Simulation summary

| Crystal | Space group | System | Functional | Remark | Result | experimental value |
|---|---|---|---|---|---|---|
| manganese nickel germanide Mn2Ni3Ge | #194 | - | DFT-r2SCAN | - | density of states within about 0.4 eV of the Fermi level 0.484 states/eV per atom; spin polarisation near the Fermi level -9.04 %; shear modulus (Hill average) 76.46 GPa; Young's modulus (Hill average) 197.6 GPa; elastic constant C11 272.5 GPa; elastic constant C12 87.20 GPa | - |
| Sc2MgSiN4 | #121 | on the lattice of MgGa2SiN4 | DFT-HSE06 | - | computed band gap 3.44 eV | - |
| Zr-Mn-Pd compound ZrMn2Pd9 | #123 | +1.2% uniaxial strain along [100] | OFR2 | - | density of states within about 0.4 eV of the Fermi level 0.705 states/eV per atom; spin polarisation near the Fermi level 4.34 %; largest spin moment on one atom 3.952 μB | - |
| yttrium copper silver oxide Y2CuAgO4 | #187 | - | B3PW91 | - | computed smallest direct gap 4.407 eV | - |
| iron boride FeB | #187 | +1.5% uniaxial strain along [1-100] | HSE12s | - | computed band gap 0.00 eV | unstrained FeB (Pnma): band gap 0 eV (a metal, no gap) |
| Ni-Cu compound Ni2Cu3 | #71 | - | SCAN+rVV10 | - | density of states within about 0.2 eV of the Fermi level 0.860 states/eV per atom; largest spin moment on one atom 0.440 μB | - |
| HfNbSTe3 | #156 | - | r2SCAN+rVV10 | - | volume 26.7 Å³ per atom | - |
| As2S2Se | #166 | -0.75% biaxial strain in the (0001) plane | r2SCAN+D3(BJ) | - | volume 20.9 Å³ per atom | - |
| ordered Ba0.5Ca0.5Ta0.5Nb0.5O3 | #216 | +3% uniaxial strain along [001] | HISS+SOC | - | computed band gap 0.00 eV | - |
| Ta4Pt5 | I4/mmm | - | optB86b-vdW | - | density of states within about 0.2 eV of the Fermi level 0.953 states/eV per atom | - |
| Ti3HfCN3 | P4/mmm | - | PET-OMat-S (machine-learned potential) | without LO-TO splitting | highest zone-center phonon 701 cm⁻¹ | - |
| C4H5BrN2O | #2 | - | r2SCAN+D3(BJ) | without LO-TO splitting | highest zone-center phonon 3620 cm⁻¹ | - |